{"formula": "Ru", "sg": "Fm-3m, No. 225", "case": "pure shear stress on the (111) plane in the [11-2] direction", "xc": "r2SCAN", "minimum acoustic wave modulus ρv_min² (7% shear strain) [GPa]": 130.5}